Calculated properties

crystal, symmetry, system, theory, remark, result
Bi2CsF7(100) surface, #65, film 7.3 angstroms in thickness, HSE06 hybrid DFT, -, mean distance to the nearest neighbour 2.311 Å; distance between the film's outermost nuclei 6.554 Å; shortest distance between two atoms 2.120 Å
ordered Sc0.25In0.5Ga0.25N(010) surface, #12, film 6.4 angstroms in thickness, r2SCAN meta-GGA, -, mean distance to the nearest neighbour 2.026 Å; distance between the film's outermost nuclei 5.503 Å; shortest distance between two atoms 1.878 Å
C54 TiGe2, Fddd, "(110) surface, 6.5 Å film", r2SCAN meta-GGA, -, mean distance to the nearest neighbour 2.536 Å; distance between the film's outermost nuclei 6.139 Å; shortest distance between two atoms 2.516 Å
CuNiSiSr(11-20) surface, #187, film 4.0 angstroms in thickness, r2SCAN meta-GGA, -, mean distance to the nearest neighbour 2.438 Å; distance between the film's outermost nuclei 2.489 Å; shortest distance between two atoms 2.190 Å
AlMgPt2(100) surface, #139, film 10.2 angstroms in thickness, r2SCAN meta-GGA, -, mean distance to the nearest neighbour 2.642 Å; distance between the film's outermost nuclei 8.764 Å; shortest distance between two atoms 2.557 Å
BN2Sc(001) surface, #12, film 9.8 angstroms in thickness, r2SCAN meta-GGA, -, mean distance to the nearest neighbour 1.690 Å; distance between the film's outermost nuclei 7.246 Å; shortest distance between two atoms 1.429 Å
TaW3Mo4, Immm, "(100) surface, 7.9 Å film", r2SCAN meta-GGA, -, mean distance to the nearest neighbour 2.581 Å; distance between the film's outermost nuclei 6.353 Å; shortest distance between two atoms 2.466 Å
BrCoSe, #12, "free-standing 2D crystal, N = 3 layers", r²SCAN+rVV10, -, mean distance to the nearest neighbour 2.370 Å; height between the outermost atoms 14.61 Å; mean spacing of the layers 5.891 Å
TiNb, P4/nmm, "(110) surface, 9.2 Å film", r2SCAN meta-GGA, -, mean distance to the nearest neighbour 2.712 Å; distance between the film's outermost nuclei 6.860 Å; shortest distance between two atoms 2.700 Å
Ag2GaSiSr, -, "(100)-oriented slab, thickness ≈ 9 Å, indices referred to the ordered cell, Au substituted for the outermost Ag", DFT (PBEsol), -, mean distance to the nearest neighbour 2.615 Å; height between the outermost atoms 6.762 Å; distance from a replaced site to the nearest atom of the rest of the film 2.380 Å
GeMnNi4(100) surface, #12, film 7.5 angstroms in thickness, r2SCAN meta-GGA, -, mean distance to the nearest neighbour 2.441 Å; distance between the film's outermost nuclei 6.209 Å; shortest distance between two atoms 2.421 Å
ordered In0.8Al0.2N(010) surface, #8, film 3.4 angstroms in thickness, HSE06 hybrid DFT, -, mean distance to the nearest neighbour 1.928 Å; distance between the film's outermost nuclei 2.850 Å; shortest distance between two atoms 1.759 Å
Cl5Cs2MoO(100) surface, #107, film 7.2 angstroms in thickness, HSE06 hybrid DFT, -, mean distance to the nearest neighbour 2.475 Å; distance between the film's outermost nuclei 6.721 Å; shortest distance between two atoms 1.662 Å
Au4In3Pd2(001) surface, #15, film 5.1 angstroms in thickness, r2SCAN meta-GGA, -, mean distance to the nearest neighbour 2.687 Å; distance between the film's outermost nuclei 3.301 Å; shortest distance between two atoms 2.651 Å
ordered Rb0.4Na0.6Br(010) surface, #12, film 6.7 angstroms in thickness, HSE06 hybrid DFT, -, mean distance to the nearest neighbour 2.919 Å; distance between the film's outermost nuclei 4.855 Å; shortest distance between two atoms 2.707 Å
AsMn2(110) surface, #216, film 9.7 angstroms in thickness, DFT (PBEsol), doubtful, mean distance to the nearest neighbour 2.339 Å; distance between the film's outermost nuclei 8.035 Å; shortest distance between two atoms 2.257 Å
CHf2N4(11-20) surface, #164, film 5.3 angstroms in thickness, HSE06 hybrid DFT, -, mean distance to the nearest neighbour 1.697 Å; distance between the film's outermost nuclei 4.412 Å; shortest distance between two atoms 1.224 Å
Ir3Rh2(110) surface, #139, film 5.7 angstroms in thickness, r2SCAN meta-GGA, -, mean distance to the nearest neighbour 2.635 Å; distance between the film's outermost nuclei 3.700 Å; shortest distance between two atoms 2.623 Å
GaIn2Te3(100) surface, #12, film 6.4 angstroms in thickness, r2SCAN meta-GGA, -, mean distance to the nearest neighbour 2.911 Å; distance between the film's outermost nuclei 4.615 Å; shortest distance between two atoms 2.780 Å
Co3Ni2Pt4, -, "(100)-oriented slab, thickness ≈ 8 Å, indices referred to the ordered cell, Pd substituted for the outermost Pt", DFT (PBEsol), -, mean distance to the nearest neighbour 2.477 Å; height between the outermost atoms 6.435 Å; distance from a replaced site to the nearest atom of the rest of the film 2.514 Å
Hf2IrPd(001) surface, #63, film 8.6 angstroms in thickness, r2SCAN meta-GGA, -, mean distance to the nearest neighbour 2.673 Å; distance between the film's outermost nuclei 6.693 Å; shortest distance between two atoms 2.614 Å
AuPd5(100) surface, #65, film 7.8 angstroms in thickness, r2SCAN meta-GGA, -, mean distance to the nearest neighbour 2.755 Å; distance between the film's outermost nuclei 6.049 Å; shortest distance between two atoms 2.739 Å
B-Ta2O5, C2/c, "(001) surface, 8.0 Å film", r2SCAN meta-GGA, -, mean distance to the nearest neighbour 1.845 Å; distance between the film's outermost nuclei 9.149 Å; shortest distance between two atoms 1.737 Å
Y2CrMnO6, P21/c, "(010) surface, 8.5 Å film", HSE06 hybrid DFT, not the ground state, mean distance to the nearest neighbour 1.963 Å; distance between the film's outermost nuclei 7.347 Å; shortest distance between two atoms 1.848 Å